Computed values

1. ScAlO<sub>3</sub> (scandium orthoaluminate) [R3c], Zr<sub>Sc</sub>, doped with 12.5% zirconium: r2SCAN meta-GGA lattice constant a 5.091 Å, lattice constant c 13.14 Å, mean distance from the doped site to its 6 nearest neighbours 2.164 Å, change in volume per atom 0.622 %
2. CuNi (110) [C2/m], d<sub>slab</sub> = 9.5 Å: r2SCAN meta-GGA density of states within about 0.2 eV of the Fermi level 0.793 states/eV per atom, spin polarisation near the Fermi level -56.63 %, largest spin moment on one atom 0.818 μB
3. Si<sub>4</sub>Ge<sub>3</sub>Sn [P3m1], V<sub>Si</sub> (q = 0) (next to 4 Si), 32-site supercell, all Δμ = 0 relative to the elemental phases: r2SCAN meta-GGA defect formation energy 3.37 eV
4. AgCo [R-3m]: GGA-PBE lattice constant a 2.716 Å, lattice constant c 13.71 Å, density 9.490 g/cm³, mean distance to the nearest neighbour 2.716 Å, shortest distance between two atoms 2.716 Å
5. zinc-blende AlAs [F-43m], (110) surface, 16.1 Å film: GGA-PBEsol mean distance to the nearest neighbour 2.449 Å, distance between the film's outermost nuclei 14.54 Å, shortest distance between two atoms 2.429 Å
6. Al<sub>2</sub>ScYN<sub>4</sub> [Cmmm]: GGA-PBE volume 11.2 Å³/atom
7. Sn<sub>8</sub>AuPd (010) [C222], d<sub>slab</sub> = 5.9 Å: WC (remark: doubtful: the k-mesh, or the interpolation on it, may be too coarse) density of states within about 0.2 eV of the Fermi level 0.183 states/eV per atom
8. GaInS<sub>2</sub> [R3m]: DFT-LDA calculated band gap 0.90 eV
9. ferroelectric sodium nitrite (010), d<sub>slab</sub> = 13.5 Å: PBEsol+D3(BJ) (remark: doubtful: it includes the strain energy of another functional's geometry) surface energy 0.50 J/m2
10. Sb<sub>4</sub>Se<sub>3</sub>Te<sub>3</sub> (010) [C2/m], d<sub>slab</sub> = 4.1 Å: GGA-PBE ionization energy 5.06 eV
11. ZnPdSr<sub>2</sub>Si<sub>6</sub> (010) [Cm], d<sub>slab</sub> = 4.4 Å: PET-OMat-S (machine-learned potential) surface energy 0.65 J/m2
12. BaTiO<sub>3</sub> (barium metatitanate) [Pm], V<sub>O</sub> (q = 0) (next to 1 Ti), 30-site supercell, all Δμ = 0 relative to the elemental phases: MACE-MPA-0+D3(BJ) (machine-learned potential) defect formation energy 5.20 eV